First-principles data

Q: What does LAK with a full core hole on r2SCAN geometries give for an O atom (neighbours Zn at 1.91 Å (which has 4 O), Zn at 2.04 Å (4 O), In at 2.18 Å (6 O), In at 2.25 Å (5 O)) in low-density amorphous InGaZnO4 (5.53 g/cm³) (defect-free, melt-quenched sample 1, broadened by 1 eV, energy scale aligned to the experimental peak of ZnO) (remark: not checked against measurements; a learned potential made the glass)?
A: The O K-edge absorption intensity at the top of peak 1 of 6 (as a cross section) is 0.83 Mb, the X-ray absorption cross-section σ at the 2nd of 6 O K-edge peaks is 0.86 Mb, the O K-edge absorption cross section at the 3rd of 6 peaks is 0.73 Mb, the cross section at the 4th of 6 maxima in the O K-edge XANES is 0.61 Mb, the cross section at the 5th of 6 maxima in the O K-edge XANES is 0.49 Mb and the cross section at the 6th of 6 maxima in the O K-edge XANES is 0.36 Mb.

Q: What does r2SCAN with half a core hole give for an O atom (neighbours Zn at 1.96 Å (which has 4 O), Zn at 1.99 Å (4 O), In at 2.15 Å (6 O), In at 2.16 Å (6 O)) in amorphous In-Ga-Zn-O (In:Ga:Zn = 2:1:1) (defect-free quenched model 4 in its rearranged, lower-energy state, convolved with a 1 eV broadening function, energy axis calibrated on the observed ZnO peak) (remark: not checked against measurements; a learned potential made the glass)?
A: The O K-edge absorption intensity at the top of peak 1 of 5 (as a cross section) is 0.86 Mb, the X-ray absorption cross-section σ at the 2nd of 5 O K-edge peaks is 0.97 Mb, the O K-edge absorption cross section at the 3rd of 5 peaks is 0.86 Mb, the cross section at the 4th of 5 maxima in the O K-edge XANES is 1.13 Mb and the cross section at the 5th of 5 maxima in the O K-edge XANES is 0.39 Mb.

Task: estimate the LAK with a full core hole on r2SCAN geometries result for an O atom (of a hydroxyl; neighbours In at 2.23 Å (which has 6 O), In at 2.35 Å (6 O), In at 2.41 Å (6 O); H at 0.971 Å; 0.97 Å from the defect) at interstitial H (charge +1; as a hydroxyl; nearest metals In at 2.5 Å, In at 2.6 Å, In at 2.6 Å, In at 2.9 Å and In at 3.1 Å) in amorphous In-Ga-Zn-O (In:Ga:Zn = 10:1:1) (broadening width 1 eV, energies corrected to reproduce the experimental peak in ZnO) (remark: not checked against measurements; a learned potential made the glass).
Answer: O K-edge absorption intensity at the top of peak 1 of 2 (as a cross section) 1.58 Mb and X-ray absorption cross-section σ at the 2nd of 2 O K-edge peaks 0.88 Mb

Task: estimate the r2SCAN with half a core hole result for an O atom (neighbours Zn at 2.02 Å (which has 4 O), In at 2.11 Å (6 O), In at 2.14 Å (6 O), In at 2.19 Å (6 O)) in a-In-Zn-O (cation ratio In:Zn = 1:1) (defect-free, melt-quenched sample 3, broadened by 1 eV, energy scale aligned to the experimental peak of ZnO) (remark: not checked against measurements; a learned potential made the glass).
Answer: O K-edge XAS cross section at the maximum of the sole peak 1.19 Mb

Q: What does r2SCAN with half a core hole give for an O atom (neighbours Zn at 1.98 Å (which has 4 O), In at 2.13 Å (6 O), In at 2.19 Å (6 O), In at 2.23 Å (5 O)) in amorphous In-Ga-Zn-O (In:Ga:Zn = 3:1:2) (defect-free, melt-quenched sample 2, broadened by 1 eV, energy scale aligned to the experimental peak of ZnO) (remark: not checked against measurements; a learned potential made the glass)?
A: The O K-edge XAS cross section at the maximum of the sole peak is 1.17 Mb.

Q: What does LAK with a full core hole on r2SCAN geometries give for an O atom (neighbours Zn at 1.92 Å (which has 4 O), Zn at 1.97 Å (5 O), Zn at 1.98 Å (5 O), In at 2.13 Å (6 O)) in amorphous In-Ga-Zn-O (In:Ga:Zn = 3:1:1) (defect-free quenched model 3 in its rearranged, lower-energy state, convolved with a 1 eV broadening function, energy axis calibrated on the observed ZnO peak) (remark: not checked against measurements; a learned potential made the glass)?
A: The O K-edge absorption intensity at the top of peak 1 of 2 (as a cross section) is 1.31 Mb and the X-ray absorption cross-section σ at the 2nd of 2 O K-edge peaks is 0.66 Mb.